Computed values

| Compound | Symmetry | Theory | Result |
|---|---|---|---|
| In3PS3 | No. 31 | r²SCAN+rVV10 | compression modulus 33 GPa |
| In2O4W | No. 5 | r²SCAN+rVV10 | E_f -1.7 eV/atom |